First-principles data

W3Mo in No. 225 | HSE (remark: doubtful) | density of states within about 0.4 eV of the Fermi energy 0.383 states/eV per atom
K3BiO4 in No. 2, neutral O interstitial, 32-atom cell, chemical potentials of the pure elements | GGA-PBEsol | energy of formation 0.47 eV
MgZn2Se2Te in Imm2, Au substituting for Mg, 1 in 5 | DD-RSH-CAM | calculated widest gap in the density of states around EF 1.091 eV | calculated energy gap between occupied and unoccupied states 0.969 eV | total spin moment ms of the cell 1 μB | highest spin moment of any atom 0.213 μB
CoPt5 in No. 65, (010)-oriented surface, 11.6 Å thick layer | HSE | calculated bandgap 0.00 eV
Fr4TlF5 in No. 79, neutral F vacancy (5-fold site), 40-atom host supercell | r2SCAN+rVV10 | total spin moment ms of the cell 1 μB | highest spin moment of any atom 0.181 μB
MgZnCdS2Se in No. 9 | GGA-PBEsol | ΔEf -0.90 eV atom⁻¹
Ga3P2As in No. 186, neutral As vacancy, 36-atom cell, chemical potentials of the pure elements | LDA (remark: doubtful: it includes the strain energy of another functional's geometry) | energy of formation 3.26 eV
SrCaSi in F-43m, (110) surface, 12.9 Å film | r²SCAN | ionisation energy 3.17 eV
Pt4Se3S in P-1 | WC (remark: doubtful: the gap is so narrow that the bands may be crossed or inverted) | calculated bandgap 0.07 eV
kononovite (NaMgSO4F), neutral Mg on the Na site, 32-atom cell, chemical potentials of the pure elements | r²SCAN | energy of formation 3.42 eV
Mg3Zr in No. 123 | GGA-PBEsol | density of states within about 0.4 eV of the Fermi energy 0.594 states/eV per atom
Co4PdSe8 in No. 119, neutral Se on the Co site, 26-atom cell, chemical potentials of the pure elements | r²SCAN | energy of formation 1.99 eV
Ru2B3 in No. 194, substitutional Hf impurity at the Ru site, 1 in every 16 substituted | GGA-PBEsol | density of states within about 0.4 eV of the Fermi energy 0.242 states/eV per atom
beta-tungsten | r²SCAN (remark: doubtful) | density of states within about 0.2 eV of the Fermi energy 0.285 states/eV per atom
VTa2NbC4 in R3m, (11-20) surface, 4.6 Å film | HSE | density of states within about 0.2 eV of the Fermi energy 0.314 states/eV per atom
tantalum dioxyfluoride in No. 46, substitutional W impurity at the Ta site, 1 in every 8 substituted | HSE (remark: doubtful: a missing or small moment may come from starting with too little spin, or none) | calculated widest gap in the density of states around EF 3.375 eV | calculated energy gap between occupied and unoccupied states 0.000 eV | total spin moment ms of the cell 0.000 μB | highest spin moment of any atom 0.000 μB [lab value: undoped TaO2F (Pm-3m): optical gap = 4.1 eV (powder, diffuse reflectance)]
CuZnAs in No. 216, substitutional Cd impurity at the Zn site, 1 in every 8 substituted | r²SCAN | density of states within about 0.4 eV of the Fermi energy 0.222 states/eV per atom
O′3-type Na3SbCo2O6, (010)-oriented surface, 9.1 Å thick layer | GGA-PBEsol | highest spin moment of any atom 2.538 μB
Zr2TiTe6, neutral Ti on the Zr site in a sheet, 27-atom host supercell | r2SCAN+SOC (remark: doubtful) | density of states within about 0.4 eV of the Fermi energy 0.339 states/eV per atom
In6GaBi2, thin film exposing the (001) face, thickness ≈ 8 Å, indices referred to the ordered cell, Sn substituted for the outermost In | GGA-PBEsol | average nearest-neighbor distance 2.991 angstrom | separation of the outermost nuclei along the surface normal 5.021 angstrom | distance from a substituent to the closest unsubstituted atom of the slab 2.933 angstrom
NbNi2Al in P4/mmm, (110) surface, 9.8 Å film | GGA-PBEsol | density of states within about 0.2 eV of the Fermi energy 0.677 states/eV per atom
La2Pd6B in No. 164, (0001)-oriented surface, 15.9 Å thick layer | r²SCAN | specific surface energy 0.91 J/m2
ZrCoZn in No. 157, substitutional Au impurity at the Co site (9-fold site), 1 in every 9 substituted | BEEF-vdW (remark: doubtful) | total spin moment ms of the cell 1.251 μB
inverse perovskite Ca3SnO, substitutional Cl impurity at the O site, 1 in every 7 substituted | LDA (remark: doubtful: it includes the strain energy of another functional's geometry) | ΔE_sub 4.15 eV
InGa3N4 in No. 25, neutral N vacancy (next to 2 Ga and 2 In), 32-atom host supercell | r²SCAN (remark: doubtful) | total spin moment ms of the cell 0.112 μB | highest spin moment of any atom 0.008 μB
CoNiCuAl3 in No. 99 | GGA-PBEsol (remark: without LO-TO splitting) | highest Γ-point phonon frequency 381 cm-1
RaO in P63/mmc, (11-20) surface, 15.5 Å film | HSE | calculated bandgap 1.86 eV
Au2Cu3In in P-62m, (10-10) surface, 4.2 Å film | GGA-PBEsol | electron work function 4.77 eV
Ga4AlPSb4 in R3m, (11-20) surface, 8.5 Å film | HSE | ionisation energy 5.12 eV
Ca2Ni4AlSi3 in No. 21 | HSE | density of states within about 0.4 eV of the Fermi energy 0.468 states/eV per atom
MoFe4 in No. 139, (001)-oriented surface, 14.5 Å thick layer | TASK (remark: doubtful) | net magnetization 2.22 μ_B/atom
Y4AuAl3 in No. 123, (110)-oriented surface, 7.6 Å thick layer | PET-MAD-S 1.6 (machine-learned potential) | specific surface energy 1.17 J/m2